Calculated properties

r2SCAN predicts that the (100) surface plane of monoclinic C2 Hf3 O1 [C2/m, monoclinic] (d_slab = 14.6 Å) has an E_vac − EF of 2.87 eV.

PBEsol gives a Ta_Ca center in tetragonal Al1 Ca2 Zn7 [P4̄m2, tetragonal] (1-in-8 replacement) a substitutional energy of 2.47 eV.

optB86b-vdW predicts that the (110) surface plane of monoclinic Al5 Co2 Ir2 Ni1 [P2/m, monoclinic] (d_slab = 10.6 Å) (remark: doubtful: it includes the strain energy of another functional's geometry) has a surface energy σ of 2.78 J/m².

HSE06 predicts that the (110) surface plane of tetragonal Cu1 P1 Y1 [I4₁md, tetragonal] (d_slab = 5.5 Å) has an ionization energy of 3.50 eV.

PBEsol gives a film, in (101̄0) orientation, of Co2 Ga3 Rh1 Zr3 (thickness t ≈ 12 Å (ordered-cell indices), Mn substitution at the outermost Co sites) a net magnetization of 0.02 Bohr magnetons per atom.

WC gives a neutral Pt_Rh center in orthorhombic In2 Pt5 Rh1 [Pbam, orthorhombic] (32-site supercell) a density of electronic states g(E) within roughly 0.4 eV on either side of the Fermi level of 0.776 states/eV per atom.

r2SCAN gives a Ce_Y center in ThSi2-type yttrium disilicide (1-in-10 replacement) a substitutional energy of -0.34 eV.

HSE06 gives the (11-20) surface of Mn3Co3Si2 [R3m] (5.9 Å film) (remark: doubtful: it includes the strain energy of another functional's geometry) a surface energy σ of 1.67 J/m².

HSE06 predicts that the (010) surface plane of double perovskite LiLa₂ReO₆ (d_slab = 11.3 Å) has an ionization energy of 4.60 eV.

rVV10 gives a Br_S center (site 3 of 4) in triclinic Re1 S4 Ta1 [P1̄, triclinic] (1-in-24 replacement) a density of electronic states g(E) within roughly 0.4 eV on either side of the Fermi level of 0.293 states/eV per atom.

SevenNet-0+D3(BJ) (machine-learned potential) gives rhombohedral S3 Se4 Te1 Zn8 [R3m, rhombohedral] a V/N of 22.1 Å³ per atom.

PET-OMAD-S (machine-learned potential) gives a neutral V_Zr center in orthorhombic Ag1 S4 Sc1 Zr1 [Imma, orthorhombic] (28-atom simulation cell, with respect to the elemental phases) an E_f of 9.05 eV.

HSE06 gives a Ca_Yb center (9-fold site) in orthorhombic Ag3 Yb5 [Fmmm, orthorhombic] (1-in-20 replacement) a density of electronic states g(E) within roughly 0.4 eV on either side of the Fermi level of 0.521 states/eV per atom.

PBEsol gives a neutral Fᵢ center in trigonal F6 Hg1 Na1 Rb1 [P312, trigonal] (27-atom simulation cell, with respect to the elemental phases) an E_f of -0.12 eV.

r²SCAN+D4 predicts that the (001) surface plane of monoclinic Au1 Rb1 S2 Se1 [C2/c, monoclinic] (d_slab = 13.7 Å) has an electron affinity χ of 3.12 eV.

HSE06 predicts that the (001) surface of WPd12 [Im-3] (3.7 Å film) has a theoretical energy band gap of 0.00 eV.